Computed values

orthorhombic KRb3Ni2O4 (space group Amm2, #38); DFT-PBE; maximum first-shell bond length around oxygen: 1.702 angstrom